First-principles data

* hafnium zirconate (space group Pc, #7), nearest-neighbor Ta_Hf–Oᵢ pair, polar orthorhombic phase, Hf and Zr in alternate (001) planes, charge -2, spin 1/2, about C1 symmetry, nucleus: Ta with 8 O at 2.00 to 2.65 Å, part of the defect and with the most spin: r²SCAN on HSE06 geometries (remark: transition-metal guests' couplings missed their lab check; the orbital term is left out, and may be large; the isotropic part lacks core polarization; in a test radical the isotropic part was over 25% off the all-electron value) axial ¹⁸¹Ta hyperfine coupling b (A∥ = a + 2b) 45.6 MHz
* monoclinic hafnium dioxide, nearest-neighbor Sr_Hf–Ta_Hf pair, charge -2, spin 1/2, about C1 symmetry, nucleus: Ta with 7 O at 1.94 to 2.29 Å, part of the defect and with the most spin: hybrid DFT (HSE06) (remark: transition-metal guests' couplings missed their lab check; the orbital term is left out, and may be large; the isotropic part lacks core polarization; in a test radical the isotropic part was over 25% off the all-electron value) axial ¹⁸¹Ta hyperfine coupling b (A∥ = a + 2b) -71.5 MHz
* rutile SnO2 (space group P42/mnm), Ga on Sn's site next to Ta on Sn's site, charge +1, spin 1/2, about Cs symmetry, nucleus: Ta with 6 O at 1.90 to 2.06 Å, part of the defect, 4.83 Å from the atom with the most spin: DD-PBE0 on HSE06 geometries (remark: transition-metal guests' couplings missed their lab check; the isotropic part lacks core polarization) axial ¹⁸¹Ta hyperfine coupling b (A∥ = a + 2b) 0.08 MHz